According to DFT (r2SCAN), Na2ZnBe2O4 (C2/m) has a r2SCAN-calculated gap in the absence of spin-orbit effects of 3.09 eV.
According to DFT (r2SCAN), Fr2TlBiI6 (Fm-3m) has a r2SCAN-calculated gap in the absence of spin-orbit effects of 1.35 eV.
At the DFT (r2SCAN) level, C7H6Cl2N2S (P-1) shows a r2SCAN-calculated gap in the absence of spin-orbit effects of 3.38 eV.
According to DFT (r2SCAN), orthorhombic Sr2ScInS5 (Cmc2_1, no. 36) has a r2SCAN-calculated gap in the absence of spin-orbit effects of 2.19 eV.
At the DFT (r2SCAN) level, monoclinic In2GeSe4 (C2/m, no. 12) shows a r2SCAN-calculated gap in the absence of spin-orbit effects of 0.29 eV.
At the DFT (r2SCAN) level, monoclinic Fr2RaNb2O7 (C2/m, no. 12) shows a r2SCAN-calculated gap in the absence of spin-orbit effects of 2.77 eV.
According to DFT (r2SCAN), monoclinic AgBiSnS3 (P2_1/m, no. 11) has a r2SCAN-calculated gap in the absence of spin-orbit effects of 1.20 eV.
According to DFT (r2SCAN), tetragonal Cs2PtI4 (I4/mmm, no. 139) has a r2SCAN-calculated gap in the absence of spin-orbit effects of 1.75 eV.